Calculated properties

DFT (PBEsol) gives the DyNaSe2 (11-20) surface (R-3m) (4.1 Å thick film) an electron affinity of 4.85 eV.
HSE03 predicts that C8Ta5Zr3 (Cm) has a density of states within about 0.4 eV of the Fermi level of 0.235 states/eV per atom.
r2SCAN meta-GGA gives AsAu2O8P (C2) an elastic Debye temperature of 228.9 K.
DFT (PBEsol) predicts that a (101) film of As2BaRu2 (film thickness ~8 Å, plane indexed on the ordered lattice, Bi replacing the outermost As atoms) has a work function of 4.18 eV.
vdW-DF3-opt1 predicts that MoNbPt14 (P4/mmm) has a density of states within about 0.4 eV of the Fermi level of 0.928 states/eV per atom.
HSE06 hybrid DFT gives the S5Sc5Se (010) surface (P-1) (16.4 Å thick film) a work function of 3.28 eV.
r2SCAN+D3(BJ)-ATM gives a neutral vacancy on the vanadium sublattice (site 1 of 2) in HfMgO6V2 (R3) (relative to the pure elements, supercell of 40 atoms) a defect formation energy of 3.05 eV.
DFT (PBEsol) gives the Se5TeZn6 (10-10) surface (P31m) (12.1 Å thick film) a surface energy of 0.36 J/m2.